Computed values

With r²SCAN, we obtain for the (1 1 0) facet of ScZrN2 (space group No. 123) (outermost layer ScZrN2, subsurface ScZrN2) an outward displacement of the outermost Zr atoms relative to the slab centre of -0.11 Å, an outward displacement of the outermost N atoms relative to the slab centre of -0.01 Å and an outward displacement of the outermost Sc atoms relative to the slab centre of -0.08 Å.

Calculations on the (1 1 0) facet of NaCl-type YBi (outermost layer YBi, subsurface YBi) with r2SCAN+rVV10 yield an outward displacement of the outermost Y atoms relative to the slab centre of -0.23 Å and an outward displacement of the outermost Bi atoms relative to the slab centre of 0.22 Å.

With r²SCAN, we obtain for the (100) surface of Sr2PdIrO6 (space group C2/m) (ending in Sr over O) (remark: The ionisation energy lies outside the usual range, so it may be wrong) an outward displacement of the outermost Sr atoms relative to the slab centre of -0.53 Å.

Calculations on the (10-10) surface of LaMgZn (space group P-62m) (ending in La over Zn) with r²SCAN yield an outward displacement of the outermost La atoms relative to the slab centre of -0.16 Å.

Calculations on the (1 0 -1) facet of Bi2Se3 (space group No. 11) (outermost layer Se, subsurface Se and Bi) with r2SCAN+rVV10 yield an outward displacement of the outermost Se atoms relative to the slab centre of 0.02 Å.

With r²SCAN, we obtain for the (1 1 0) facet of Fe5Co (space group No. 65) (outermost layer half a plane of Fe, subsurface Fe, Fe and Co) an outward displacement of the outermost Fe atoms relative to the slab centre of -0.16 Å.

Calculations on the (10-10) surface of ScAl3C3 (space group P63/mmc) (ending in Al2C (out of Al3C3) over AlC2 (out of Al3C3) and 2 Sc) with r²SCAN yield an outward displacement of the outermost Al atoms relative to the slab centre of -0.23 Å and an outward displacement of the outermost C atoms relative to the slab centre of -0.03 Å.

Calculations on the (0 0 1) facet of CaMnSi (space group No. 129) (outermost layer Ca, subsurface Si) with r²SCAN yield an outward displacement of the outermost Ca atoms relative to the slab centre of -0.03 Å.

Calculations on the (1 1 0) facet of CaNbO4 (space group No. 2) (outermost layer O, subsurface O and CaNb) with r²SCAN yield an outward displacement of the outermost O atoms relative to the slab centre of 0.00 Å.

Calculations on the (011) surface of epsilon-Cu3Sb (space group Pmmn) (ending in Cu over Cu and Cu) with r²SCAN yield an outward displacement of the outermost Cu atoms relative to the slab centre of -0.67 Å.

Calculations on the (31-4) surface of Ce5C6Br3 (space group C2/m) (ending in 2 Ce over CeC6Br3) with r²SCAN yield an outward displacement of the outermost Ce atoms relative to the slab centre of -0.07 Å.

Calculations on the (1 1 1) facet of L12 NaPb3 (outermost layer NaPb3, subsurface NaPb3) with r²SCAN yield an outward displacement of the outermost Na atoms relative to the slab centre of 0.17 Å and an outward displacement of the outermost Pb atoms relative to the slab centre of -0.12 Å.